Computed values

With derived from the RPA on formation and cohesion (on PBEsol's orbitals), we obtain for monoclinic Al2Mg2SrN4 (space group Cm) a random-phase approximation (RPA) formation energy E_f normalized per N atom of -2.68 eV.
With derived from the RPA on formation and cohesion (on PBEsol's orbitals), we obtain for orthorhombic magnesium silicon nitride a random-phase approximation (RPA) formation energy E_f normalized per N atom of -2.56 eV.